Simulation summary

HISS gives Fe2Te (Cmcm) a maximum atom-resolved spin moment of 3.133 μB.

B3LYP gives HCoOCl (P6_3mc) (AFM ↑↓↑↓) a maximum atom-resolved spin moment of 2.660 μB and a ΔE with respect to the parallel-spin start of -0.341 meV per Co atom.

MS0 gives Ni2P2O7 (C2/m) a maximum atom-resolved spin moment of 1.765 μB.

PBEsol+SOC gives CrSiO3 (Pmma) (spins up-up-down) a maximum atom-resolved spin moment of 3.537 μB, a largest orbital moment magnitude on any atom of 0.014 μB and a magnetic energy difference ΔE vs. the FM-start calculation of -83.62 meV per Cr atom.

mTASK gives GdLuO3 (P63/mmc) (on the lattice of GdScO3) a maximum atom-resolved spin moment of 6.756 μB.

DFT-r2SCAN gives Zn7CuO8 (P4/mmm) (remark: doubtful: two programs disagree under PBEsol) a maximum atom-resolved spin moment of 0.646 μB.

mTASK gives MnMgF6 (P312) a maximum atom-resolved spin moment of 3.021 μB.

DFT-HSE06 predicts that NbTaFeO6 (Cm) (120° spiral spin structure) has a maximum atom-resolved spin moment of 3.687 μB and a ΔE vs. the FM-start solution of 1.323 meV per Fe atom.